Calculated properties

Ti₂GaN (No. 194), W_Ga defect, 1 of 8 replaced
functional: r²SCAN
lattice constant a: 2.990 Å
lattice constant c: 13.36 Å
mean distance from the doped site to its 12 nearest neighbours: 2.883 Å
change in volume per atom: -0.072 %

In2AlGaSe6 (P1)
functional: PET-OMat-S (machine-learned potential)
bulk modulus: 22 GPa

Zn₁₀STe₉ (No. 8), I_Te defect (site 9 of 9), 5.56% I-doped
functional: r²SCAN
remark: doubtful
net spin moment of the cell: 0.107 μB
largest spin moment on one atom: 0.014 μB

PdNiF₂ (No. 166)
functional: r²SCAN
net moment: 0.5 μB per atom

Pd₃AuCu(001) (No. 15), d_slab = 6.7 Å
functional: LDA (VWN)
remark: doubtful: it includes the strain energy of another functional's geometry
surface energy: 1.8 J/m²

CsSnSb (No. 186)
functional: HSE12s
theoretical band gap: 0.5 eV

Sc₄GaC₂Bi (No. 187)
functional: rVV10
density of states within about 0.4 eV of the Fermi level: 0.418 states/eV per atom

KTlS (P21/m), (100) surface, 16.7 Å film
functional: LDA
remark: doubtful: it includes the strain energy of another functional's geometry
surface energy: 0.3 J/m²

HgIn₄P₄S (No. 160)
functional: PET-MAD-S 1.6 (machine-learned potential)
bulk modulus: 63 GPa

Sc₂Co₃Al, (101̄0) surface slab, about 9 Å thick, orientation given in the ordered crystal's axes, with iridium in place of the outermost cobalt
functional: GGA-PBEsol
mean distance to the nearest neighbour: 2.462 Å
height between the outermost atoms: 7.531 Å
distance from a replaced site to the nearest atom of the rest of the film: 2.438 Å

MoRh₂ (No. 62), Pt_Rh defect (site 1 of 2), 1 of 16 replaced
functional: BEEF-vdW
remark: doubtful: it includes the strain energy of another functional's geometry
substitution energy: -0.1 eV

Sc₃Ga₄Ge₂(101̄0) (No. 189), d_slab = 5.9 Å
functional: GGA-PBEsol
density of states within about 0.2 eV of the Fermi level: 0.501 states/eV per atom